First-principles data

monoclinic hafnium dioxide (P2₁/c, monoclinic), nearest-neighbor La_Hf–S_O pair, charge 0, spin 1/2, on the O site with 3 Hf at a mean 2.08 Å, about C1 symmetry, nucleus: S with 2 O at 2.32 to 2.55 Å, 3 Hf at 2.45 to 2.74 Å and 1 La at 2.94 Å, part of the defect and with the most spin; DD-PBE0 on HSE06 geometries (remark: this charge is never the stable one; the isotropic part lacks core polarization); A_iso(³³S): 32.2 MHz; ³³S axial hyperfine coupling constant b (where A∥ = a + 2b): 57.9 MHz
C diffusion along the coincidence interface of Ru(0001) with Si-terminated 3C-SiC(111), matched at 4:3 surface cells, rotated by 30°, SiC strained by 1.4% and 1.4%; RPBE (remark: the same calculation in r2SCAN missed its lab check; an idealized interface); Arrhenius activation energy for diffusion along [2-1-10], including any point-defect formation term: 1.24 eV; Arrhenius activation energy for diffusion along [01-10], including any point-defect formation term: 1.24 eV; activation energy difference relative to bulk diffusion, along the easiest direction: -0.15 eV; activation enthalpy of s·δ·Dgb relative to volume diffusion, lowest-energy direction: -0.73 eV
amorphous In-Ga-Zn oxide (In:Ga:Zn = 1:1:4), Ga atom (bonded to 5 O; to 4 O without the defect; 2.71 Å from the defect) at interstitial H (charge +1; as a hydroxyl; nearest metals Zn at 2.3 Å, Ga at 2.6 Å, Ga at 2.7 Å, In at 2.9 Å and Zn at 2.9 Å); LAK on r2SCAN geometries (remark: such values missed their lab check; a learned potential made the glass); C_Q(⁷¹Ga): 27.3 MHz
antimony interstitial in amorphous MoN, optimized from starting points in the largest free-volume pockets, avg. over sites; PBEsol on r2SCAN geometries (remark: the same calculation in r2SCAN missed its lab check; a learned potential made the glass; some hops end in hardly any well; an estimate, as the glass settled further at some sites; single hops understate the barrier to diffusion); solution energy at the saddle point of the lowest-barrier hop, relative to bulk Sb: 3.77 eV